DFT results

Cs3Tl3GeBr8 [R-3m] | r2SCAN+rVV10 shifted to the HSE06 gap | ordinary refractive index at 589 nm: 1.96 | c-axis refractive index at 589 nm: 1.95
Zn₄B₆O₁₂Te [I-43m] | r²SCAN | electric field gradient (EFG) Vzz at zinc nuclei: -0.56 ×10²¹ V/m² | ηQ(Zn): 0.00 | magnitude of the Zn quadrupole coupling constant: 1.65 MHz | position of the highest-frequency peak in the zinc NQR spectrum: 0.495 MHz | electric field gradient (EFG) Vzz at boron nuclei: -0.138 ×10²¹ V/m² | ηQ(B): 0.00
Rb2PtSb2 [Cmcm] | r2SCAN+rVV10 shifted to the HSE06 gap | refractive index n along [100] at λ = 589 nm: 2.79 | RI at 589 nm (along b): 3.68 | c-axis refractive index at 589 nm: 4.05
K₃NaMg₂F₉ [P-3m1] | HSE | theoretical bandgap energy: 0.00 eV
TbCuW₂O₈ [P-1] | r²SCAN | single-crystal elastic constant C45: 2.2 GPa | single-crystal elastic constant C46: 0.6 GPa | single-crystal elastic constant C56: -10.5 GPa
CaSn₂Bi [P4/mmm] | r2SCAN+rVV10 | atomic volume: 27.7 Å^3/atom
ordered Mg₀.₅Zn₀.₅ [Pm-3m] | r²SCAN | plasma frequency: 9.15 eV | root-mean-square Fermi velocity: 13.9 ×10⁵ m/s | product of electrical resistivity ρ and carrier mean free path λ: 8.32 ×10⁻¹⁶ Ω m²
Ag4AsSe5 [I4] | r²SCAN | ρλ product along the least favorable axis: 19.3 ×10⁻¹⁶ Ω m²
VRuAs [F-43m] | r²SCAN | conduction-band effective mass: 0.54 m₀
EuNi₅In [R-3m] | r²SCAN | plasma frequency: 2.80 eV | root-mean-square Fermi velocity: 2.07 ×10⁵ m/s | product of electrical resistivity ρ and carrier mean free path λ: 15.7 ×10⁻¹⁶ Ω m² | smallest intraband plasma frequency: 2.22 eV | ħω_p (max): 3.05 eV | ρλ along the most favorable axis: 13.5 ×10⁻¹⁶ Ω m²
Cs₅AgBi₂ [R-3m] | r2SCAN+SOC | electronic band gap at the r2SCAN+SOC level: 0.75 eV
La₂RhPt₇P [Amm2] | r²SCAN | imaginary part of the interband dielectric function at 3 eV: 14 | imaginary part of the interband dielectric function at 5 eV: 7.1